Within r²SCAN, Ca8Au3As2 (calcium gold arsenide) [Cmmm] is found to have a D(EF) of 0.48 per eV per atom.

the Zr-Pt-Ga compound Zr6Pt7Ga16 [Fm-3m] was studied in r²SCAN, where its D(EF) equals 0.30 per eV per atom.

La4Pt6O19 (lanthanum platinum oxide) [I23] was studied in r²SCAN, where its D(EF) equals 0.33 per eV per atom.

Within r²SCAN, Np2AsON [P3m1] is found to have a D(EF) of 0.17 per eV per atom.

Within r²SCAN, the Cu-Zn-Ga compound Cu6Zn3Ga [P21/m] is found to have a D(EF) of 0.26 per eV per atom.

the Hf-Bi compound Hf3Bi [Cmcm] was studied in r²SCAN, where its D(EF) equals 0.84 per eV per atom.

V3Rh4Ge (vanadium rhodium germanide) [P21] was studied in r²SCAN, where its D(EF) equals 0.32 per eV per atom.

La2Rh3Al9 [Cmcm] was studied in r²SCAN, where its D(EF) equals 0.39 per eV per atom.

the Mg-Pt-Bi compound MgPtBi [F-43m] was studied in r²SCAN, where its D(EF) equals 0.37 per eV per atom.

Ti8NiPd3 [P4/mmm] was studied in r²SCAN, where its D(EF) equals 0.61 per eV per atom.

SrAuGe (strontium gold germanide) [Pmmm] was studied in r²SCAN, where its D(EF) equals 0.45 per eV per atom.

the Sr-Ni-Al compound SrNiAl9 [P63/mmc] was studied in r²SCAN, where its D(EF) equals 0.28 per eV per atom.

YZrCu4Si4 (yttrium zirconium copper silicide) [P4/mmm] was studied in r²SCAN, where its D(EF) equals 0.22 per eV per atom.

Within r²SCAN, Cu5Ge2S7 [Cc] is found to have a D(EF) of 0.42 per eV per atom.

Within r²SCAN, TaMo3B2C2 [Amm2] is found to have a D(EF) of 0.25 per eV per atom.

Hf4NiIr3 [I4/mmm] was studied in r²SCAN, where its D(EF) equals 0.74 per eV per atom.

BaIn2Bi [Cmcm] was studied in r2SCAN+rVV10, where its D(EF) equals 0.39 per eV per atom.

V2WCr6 [R-3] was studied in r²SCAN, where its D(EF) equals 0.75 per eV per atom.

In3Sn4 [I4/mmm] was studied in r²SCAN, where its D(EF) equals 0.48 per eV per atom.

Within r²SCAN, CuSbTe [P213] is found to have a D(EF) of 0.51 per eV per atom.

the Y-Ag-Zn compound YAg7Zn5 [Imm2] was studied in r²SCAN, where its D(EF) equals 0.37 per eV per atom.

Y5SiTe5 [C2/m] was studied in r2SCAN+rVV10, where its D(EF) equals 0.22 per eV per atom.

Within r²SCAN, Pd5B2 (palladium boride) [C2/c] is found to have a D(EF) of 0.31 per eV per atom.

BaPd2Si4 (barium palladium silicide) [I4/mmm] was studied in r²SCAN, where its D(EF) equals 0.55 per eV per atom.

Within r²SCAN, the Nb-Mo compound Nb3Mo5 [Imm2] is found to have a D(EF) of 0.49 per eV per atom.

Within r²SCAN, Sc4GeC2 [Cmcm] is found to have a D(EF) of 0.24 per eV per atom.

Within r²SCAN, Ba2NbOS3 [Immm] is found to have a D(EF) of 0.20 per eV per atom.

the Pt-Au-In compound PtAu2In4 [P-1] was studied in r²SCAN, where its D(EF) equals 0.38 per eV per atom.

ruthenarsenite (ruthenium arsenide) was studied in r²SCAN, where its D(EF) equals 0.17 per eV per atom.

Within r²SCAN, Au2AlBi [R-3m] is found to have a D(EF) of 0.36 per eV per atom.

Within r2SCAN+U, CsCrPuO6 [Imma] is found to have a D(EF) of 0.074 per eV per atom.

the Pr-Mg-Sn compound PrMgSn [I4/mmm] was studied in r²SCAN, where its D(EF) equals 0.42 per eV per atom.